First-principles data

With TASK, we obtain for an N vacancy close to the SiO2/GaN interface for the two polar orientations of GaN (5.9 Å inside GaN from interface 2, SiO2/GaN on the (000-1) N face) (remark: one site in one model; shallow levels aren't counted) a stable charge state q at E_F = E_V (GaN) of 3 e and a favored charge state under n-type-limit conditions, E_F = E_C of GaN of -1 e.

Calculations on Ti solute at the Cu(111)∥BLG coincidence-lattice interface (substituting for Cu 0.7 Å from the interface plane, one solute atom per 0.66 nm², matched at 12:13 surface cells, rotated by 16.1°, graphene strained by -1.5% and -1.5%) with r2SCAN+rVV10 (remark: not checked against measurements; an idealized interface, with no sites tried inside the graphene) yield a solute binding energy relative to a substitutional site in bulk Cu, negative if bound of -0.13 eV.

Calculations on Sr on Hf's site next to a vacancy of O in monoclinic HfO2 in P21/c (charge +1, spin 1/2, on the O site with 3 Hf at a mean 2.08 Å, about C1 symmetry, nucleus: Hf with 7 O at 2.04 to 2.26 Å, 2.21 Å from the atom with the most spin) with PBEsol on HSE06 geometries (remark: this charge is never the stable one) yield a net spin within the atom's Voronoi cell of -0.007 electrons.

Calculations on the pre-reactive complex for the protonolysis reaction GeCl4 + HN(CH3)2 → GeCl3N(CH3)2 + HCl in the gas phase (singlet state) with ωB97X-D3(BJ) yield a r_Ge–Cl (bond cleaved in the reaction) of 2.16 Å, a Mayer bond order (MBO) of the Ge–Cl bond cleaved during the reaction of 0.99, a r_H–N (bond cleaved in the reaction) of 1.02 Å, a Mayer bond order (MBO) of the H–N bond cleaved during the reaction of 0.94, a r(Ge–N) for the bond made in the reaction of 2.22 Å and a MBO(Ge–N) for the bond formed during the reaction of 0.45.

With ωB97M-V with measured sublimation enthalpies and rev-vdW-DF2's formation energy of the solid, we obtain for the reaction 2 AlH3(N(CH3)3)(g) + NiCp(NO)(g) → NiAl(s) + AlCp(g) + 2 N(CH3)3(g) + 1/2 H2(g) + NH3(g) + H2O(g) (remark: this method missed its lab check) a reaction enthalpy ΔH at T = 298 K of -5.00 eV.

Calculations on the reaction La-O + H2S → La-SH + H-O of one molecule with one La-O bond in a-La2Si2O7 (at one 2.64 Å bond selected for low transition-state and product energies, attacked La coordinated by 9 O, leaving O by 3 La, La–O–La angles of 95° and 138° to the breaking bond) with rev-vdW-DF2 on r2SCAN+rVV10 geometries (remark: not checked against measurements; a learned potential made the glass; other bonds change too; the search is unsure in glasses with a metal) yield a pre-reactive complex energy relative to the separated reactants (free molecule and empty glass) of -0.53 eV.

With LC-ωPBE-D3(BJ)/SMD//B3LYP-D4, we obtain for Si-O bond rupture in the Si(CH2OH)(OH)2-OSiH3 model cluster by HF2⁻(aq), representing a low-k film or a silane monolayer (3 extra explicit H2O, [etchant] = 1 M, associative pathway) (remark: this method missed its lab check) a Gibbs energy of activation at 25 °C taken as the largest increase from the reactants or any preceding minimum of 48.9 kJ/mol and a log10(k_Eyring/s⁻¹) per bond at 25 °C with 1 mol/L etchant of 4.2.

With HSE06 ΔSCF on r2SCAN+rVV10 geometries, we obtain for a surface Mg atom (bonded to 5 O, and to O of the adsorbate; 0.1 Å above the adsorbate-free surface's top heavy atom) beside intact adsorbed AlMe2(OiPr) on pristine MgO(100) (adsorbed at a surface density of 0.71 × 10¹⁴ per cm²) (remark: its lab check passed, but had no case like this) a binding energy offset of the magnesium 2p3/2 photoemission peak from the substrate's own peak of 0.42 eV.

Calculations on NH2NH on CH3-precovered Ru(0001) (5.9 CH3/nm²) (slab cell with a surface area of 1.02 nm²) with rev-vdW-DF2 yield a d_min(N–Ru), adsorbate N to surface Ru of 2.13 Å, a length of the N–H bond in the adsorbed state of 1.03 Å and an intra-adsorbate N–N bond length of 1.45 Å.

Calculations on an Ag(Rh) center in RhAl in Pm-3m, #221 (chemical potentials bounded by the elemental phases or spontaneous vacancy formation, competing compounds not considered) with optB86b-vdW on r2SCAN geometries (remark: not checked against measurements) yield a solution energy of Ag under Rh-rich conditions, relative to bulk Ag of 2.60 eV and a solution energy of Ag under Al-rich conditions, relative to bulk Ag of 0.87 eV.

Calculations on the gas-phase ligand exchange SiH2F2 + AlH3 → SiH3F + AlH2F with ωB97X-D3(BJ) yield an entropy of reaction at 298 K and 1 bar of 9.6 J/(mol K) and a ZPE contribution to the enthalpy of reaction of 3.5 kJ/mol.

With r2SCAN, we obtain for Co replacing W at the (114)[1-10] STGB in C11b WSi2 (solute at the most compressed W site of the GB, 1 atom per 0.82 nm²) (remark: not checked against measurements) a segregation energy from substitutional solution in the WSi2 bulk (negative when the solute is bound) of -0.08 eV.

With HSE06, we obtain for B(Si)-C(Si) in β-Si3N4 (spin-polarized, total moment 0 μB at charge state -1 and 1 μB at charge state -2) (remark: the pair isn't bound at some charges) a (−1/−2) charge transition level above the VBM of 4.40 eV and a (−1/−2) charge transition level below the CBM of 1.37 eV.

With r2SCAN ΔSCF on r2SCAN+rVV10 geometries, we obtain for a surface Si atom (bonded to 3 Ge, and to W of the adsorbate; 0.1 Å below the adsorbate-free surface's top heavy atom) beside the adsorbed product of the step Si-H* + WF6 → Si-WF5* + HF on Si0.5Ge0.5(100)(2×1) surface with one hydrogen atom bonded to each end of every dimer (adsorbed at a surface density of 0.82 × 10¹⁴ per cm²) (remark: its lab check passed, but had no case like this; one random arrangement of the alloy; the product may have lower forms; less sure, as electrons probably drifted into a level that the hole pulls down) a Si 2p3/2 BE (vs. E_vac of the adsorbate-free surface, one-point calibration to experiment) of 104.05 eV, a binding energy offset of the silicon 2p3/2 photoemission peak from the substrate's own peak of 0.10 eV and a Si 2p3/2 XPS shift due to final-state effects, measured from the substrate's own peak of 0.03 eV.

With LAK ΔSCF on r2SCAN geometries, we obtain for an O atom (neighbours Zn at 2.04 Å (which has 4 O), In at 2.07 Å (5 O), In at 2.16 Å (6 O), In at 2.52 Å (6 O); 2.38 Å from the defect) at an O vacancy (charge +2; the missing O was bonded to 4 In; nearest metals In at 2.4 Å, In at 2.4 Å, In at 2.5 Å, In at 2.6 Å and Zn at 3.7 Å) in amorphous indium zinc oxide with an atomic In:Zn ratio of 5:1 (remark: not checked against measurements; a learned potential made the glass; without the cell's charged background, about 0.2 eV higher per unit of positive charge) a ΔBE(O 1s) relative to the O mean in the defect-free film of 0.04 eV.

With r2SCAN on HSE06 geometries, we obtain for Ca on Al's site next to O on N's site in wurtzite AlN in P63mc (charge +1, spin 1/2, about C1 symmetry, nucleus: N with 3 Al at 1.90 to 1.94 Å and 1 Ca at 2.22 Å, with the most spin) (remark: in a test radical the isotropic part was over 25% off the all-electron value) a ¹⁴N Fermi contact hyperfine constant of 42.4 MHz and an axial part b of the ¹⁴N hyperfine interaction (A∥ = a_iso + 2b) of 33.6 MHz.